Computed values

When Sr4CuFe3O12 [Im-3m] is calculated with r2SCAN, the volume per atom is 11.2 A^3/atom.

We ran PBE on RbB3O5 (rubidium triborate) [Fdd2] and found that its density is 2.56 g cm⁻³, its energy relative to competing phases is 36 meV per atom and its crystal binding energy relative to isolated atoms is 6.28 eV atom⁻¹.

We ran r2SCAN on MnTaN [P4/nmm] and found that its total magnetic moment per atom is 0.00 μB/atom.

We ran r2SCAN on Na2BiAuO4 [P-1] and found that its G-modulus is 21 GPa and its Young modulus is 53 GPa.